Calculated properties

Within HISS, interstitial C in monoclinic HfO2 (P21/c) (net spin 0 μB at charge +2 and 1 μB at charge +1) (remark: this method missed its lab check) is found to have a (1+/2+) charge transition level above the VBM of 4.13 eV and a (1+/2+) charge transition level below the CBM of 2.45 eV.